According to revTPSS, YNi2Ge2 [I4/mmm, no. 139] has a DOS near E_F (about ±0.2 eV) of 0.647 states/eV per atom.